DFT results

r²SCAN run on diffusion of the N vacancy along the (10-12) twin boundary in WC-type TaN (remark: not checked against measurements) finished: energy change on moving the defect from bulk TaN to the boundary (negative if energetically favourable) = -1.92 eV